Computed values

| crystal | symmetry | case | functional | ωp,intra [eV] |
|---|---|---|---|---|
| Nd₆Zn₅ | I4/mmm, #139 | - | r2SCAN, from the optical spectrum | 3.17 |
| tin(II) telluride (SnTe) | Pm3̄m, #221 | - | r2SCAN, from the optical spectrum | 6.68 |
| TiMnSn₄ | P6₂22, #180 | - | r2SCAN, from the optical spectrum | 3.19 |
| V₃P | P4₂/n, #86 | - | r2SCAN, from the optical spectrum | 1.81 |
| Ta4W | I4/m | - | r2SCAN+rVV10, from the optical spectrum | 6.67 |
| η-Zr₃V₃N | - | - | r2SCAN, from the optical spectrum | 1.42 |
| Sc₃Mg₈ | R3̄m, #166 | - | r2SCAN+rVV10, from the optical spectrum | 3.01 |
| BaAgIn₂Sn | I4mm, #107 | - | r2SCAN, from the optical spectrum | 3.69 |
| β-Sn | I41/amd | - | r2SCAN, from the optical spectrum | 9.06 |
| Zr₃RuO | Cmcm, #63 | - | r2SCAN, from the optical spectrum | 3.03 |
| Ti₃TlC | Pm3̄m, #221 | - | r2SCAN, from the optical spectrum | 2.35 |
| Y2Rh3Ge | R-3m | wavelength: 1240, thickness: 10 | r2SCAN, from the optical spectrum | 4.34 |
| HfZn₃ | P6₃/mmc, #194 | - | r2SCAN+rVV10, from the optical spectrum | 4.61 |
| orthorhombic dicobalt silicide | - | - | r2SCAN, from the optical spectrum | 3.05 |
| Pd4Se | P-421c | - | r2SCAN, from the optical spectrum | 2.60 |
| SrCa₂Zn₄ | Immm, #71 | - | r2SCAN, from the optical spectrum | 4.71 |
| hexagonal Pd₂Ge | P6̄2m, #189 | - | r2SCAN, from the optical spectrum | 4.89 |
| Fe₆Ga₂C | P4/mmm, #123 | - | r2SCAN, from the optical spectrum | 2.72 |
| UCoSn | P-62m | - | r2SCAN, from the optical spectrum | 1.95 |
| Ba₃Ta₄O₁₂ | Im3̄m, #229 | wavelength: 633, thickness: 10 | PBEsol, from the optical spectrum | 3.78 |
| Pr2Cu5Al5 | Pmmm | - | r2SCAN, from the optical spectrum | 4.60 |
| Ca5Au4 | P21/c | - | r2SCAN+rVV10, from the optical spectrum | 2.89 |
| Ti₄CuO₂ | Cmcm, #63 | wavelength: 633, thickness: 10 | r2SCAN, from the optical spectrum | 3.06 |
| VMoAs₂ | Pmc2₁, #26 | - | r2SCAN, from the optical spectrum | 1.20 |